First-principles data

According to rev-vdW-DF2, SiH$_{2}$I$_{2}$ adsorbed on Ru/Si-terminated CsCl-type RuSi(110) precovered with 7.2 Cl per nm² (slab cell with a surface area of 0.97 nm²) (remark: the layer rearranges into a higher form than its reference, and a lower one may exist; an adsorbed state may be short-lived) has a shortest interfacial I–Ru bond, adsorbate I to surface Ru of 2.76 Å, a largest I-Si bond length inside the adsorbate of 2.54 Å and a Si–H bond length in the adsorbate of 1.48 Å.